r²SCAN+rVV10 gives NiIn15Se16S8 (Cm, #8) a density of 4.25 g/cm³, an energy above competing phases of 119 meV/atom and a cohesive energy of 3.38 eV/atom. r²SCAN+rVV10 gives ThGe2 (Cmmm, #65) a density of 8.98 g/cm³, an energy above competing phases of -51 meV/atom, a cohesive energy of 5.52 eV/atom and a states at Fermi level of 0.32 per eV per atom. In the lab, ThGe2 (phase not stated) shows a density of 8.64 g/cm³ (theoretical). DFT (r2SCAN) gives AgAlSeS (Cc) a density of 4.48 g/cm³, an energy above competing phases of 4 meV/atom and a cohesive energy of 3.81 eV/atom. DFT (r2SCAN) predicts that RuAl4 (P-421c, #114) has a density of 4.42 g/cm³, an energy above competing phases of 116 meV/atom, a cohesive energy of 4.51 eV/atom and a states at Fermi level of 0.15 per eV per atom. r²SCAN+rVV10 gives Na2CdTe2 (Ibam, #72) a density of 4.48 g/cm³, an energy above competing phases of 27 meV/atom and a cohesive energy of 2.58 eV/atom. DFT (r2SCAN) gives Pd13Sn2 (P-1, #2) a density of 11.58 g/cm³, an energy above competing phases of -5 meV/atom, a cohesive energy of 4.27 eV/atom and a states at Fermi level of 0.76 per eV per atom. DFT (r2SCAN) gives Pd23SnSb12Te12 (R3, #146) a density of 8.90 g/cm³, an energy above competing phases of 39 meV/atom, a cohesive energy of 3.60 eV/atom and a states at Fermi level of 0.42 per eV per atom. DFT (r2SCAN) predicts that InGaO2 (Pbca) has a density of 6.03 g/cm³, an energy above competing phases of 183 meV/atom and a cohesive energy of 4.24 eV/atom. DFT (r2SCAN) predicts that PtSn2 (Pnnm, #58) has a density of 10.16 g/cm³, an energy above competing phases of 24 meV/atom, a cohesive energy of 4.48 eV/atom and a states at Fermi level of 0.49 per eV per atom. DFT (r2SCAN) gives Ca3Zn2Sn3 (Cmcm, #63) a density of 4.95 g/cm³, an energy above competing phases of 41 meV/atom, a cohesive energy of 2.96 eV/atom and a states at Fermi level of 0.18 per eV per atom. r²SCAN+U gives MgNiMn3O8 (P63mc, #186) a density of 4.74 g/cm³ and an energy above competing phases of 24 meV/atom. DFT (r2SCAN) predicts that YSn3 (Amm2) has a density of 6.84 g/cm³, an energy above competing phases of 118 meV/atom, a cohesive energy of 3.84 eV/atom and a states at Fermi level of 0.45 per eV per atom. DFT (r2SCAN) predicts that Ba3Ga2O6 (Ccce, #68) has a density of 6.07 g/cm³, an energy above competing phases of 65 meV/atom and a cohesive energy of 5.18 eV/atom. DFT (r2SCAN) gives Mg2Nb5O9 (P4/mmm, #123) a density of 5.45 g/cm³, an energy above competing phases of 396 meV/atom, a cohesive energy of 6.11 eV/atom and a states at Fermi level of 0.32 per eV per atom. r²SCAN+rVV10 gives Ag3PbS4 (I-42m) a density of 5.67 g/cm³, an energy above competing phases of 150 meV/atom, a cohesive energy of 3.21 eV/atom and a states at Fermi level of 0.54 per eV per atom. DFT (r2SCAN) gives scheelite-type CaWO4 a density of 6.13 g/cm³, an energy above competing phases of -135 meV/atom and a cohesive energy of 6.44 eV/atom. In the lab, CaWO4 (I41/a) shows a density of 6.062 g/cm³ (293 K). r²SCAN+U predicts that CuCrTeO6 (P312) has a density of 5.98 g/cm³, an energy above competing phases of 88 meV/atom and a states at Fermi level of 0.37 per eV per atom. DFT (r2SCAN) gives Mn3MoSe6 (R-3, #148) a density of 5.88 g/cm³, an energy above competing phases of 139 meV/atom, a cohesive energy of 3.71 eV/atom and a states at Fermi level of 0.47 per eV per atom. DFT (r2SCAN) predicts that Pd13Te2 (P-1, #2) has a density of 11.43 g/cm³, an energy above competing phases of 19 meV/atom, a cohesive energy of 4.00 eV/atom and a states at Fermi level of 0.65 per eV per atom. r²SCAN+rVV10 gives HgCd4S5 (R3m) a density of 5.35 g/cm³, an energy above competing phases of 12 meV/atom and a cohesive energy of 2.81 eV/atom. In experiments on HgCd4S5 (phase not stated), the density is 5.492 g/cm³ (orthorhombic, X-ray density from lattice parameters). r²SCAN+rVV10 predicts that dhcp La has a density of 6.40 g/cm³, a cohesive energy of 4.23 eV/atom and a states at Fermi level of 1.532 per eV per atom. As measured, it has a density of 6.17 g/cm³ (hexagonal close-packed, 293 K) and a cohesive energy of 103 kcal/mol. DFT (r2SCAN) gives MgAg5 (P-62m, #189) a density of 8.96 g/cm³, an energy above competing phases of 7 meV/atom, a cohesive energy of 2.76 eV/atom and a states at Fermi level of 0.27 per eV per atom. DFT (r2SCAN) gives chalcopyrite BeSiAs2 a density of 4.10 g/cm³, an energy above competing phases of -118 meV/atom and a cohesive energy of 3.85 eV/atom. DFT (r2SCAN) gives Pd32B (Pm-3m, #221) (no spin) a density of 11.67 g/cm³, a cohesive energy of 4.19 eV/atom and a states at Fermi level of 1.943 per eV per atom. DFT (r2SCAN) predicts that TiTaO4 (I41md, #109) has a density of 7.16 g/cm³, an energy above competing phases of -10 meV/atom and a cohesive energy of 7.15 eV/atom. r²SCAN+rVV10 predicts that Ca2P2Se6 (P21/c, #14) has a density of 4.14 g/cm³, an energy above competing phases of -94 meV/atom and a cohesive energy of 3.84 eV/atom. optB86b-vdW predicts that YAl15As16S48 (Cm, #8) has a density of 3.09 g/cm³ and an energy above competing phases of 53 meV/atom. DFT (r2SCAN) gives La4Ge7 (C2221) a density of 6.51 g/cm³, an energy above competing phases of 3 meV/atom, a cohesive energy of 4.73 eV/atom and a states at Fermi level of 0.39 per eV per atom. r²SCAN+rVV10 predicts that Ca6ZrSe8 (Fm-3m, #225) has a density of 3.98 g/cm³, an energy above competing phases of 12 meV/atom and a cohesive energy of 4.90 eV/atom. r²SCAN+rVV10 predicts that NaAgTe (Pnma, #62) has a density of 5.80 g/cm³, an energy above competing phases of -31 meV/atom and a cohesive energy of 2.90 eV/atom. DFT (r2SCAN) predicts that Co2Cu3 (R-3m) has a density of 9.09 g/cm³, an energy above competing phases of 105 meV/atom, a cohesive energy of 4.13 eV/atom and a states at Fermi level of 0.50 per eV per atom. DFT (r2SCAN) predicts that Na4MgSi2Se6 (C2, #5) has a density of 3.50 g/cm³, an energy above competing phases of -15 meV/atom and a cohesive energy of 3.48 eV/atom. In experiments on Na4MgSi2Se6 (C2), the density is 3.506 g/cm³ (monoclinic, from X-ray cell).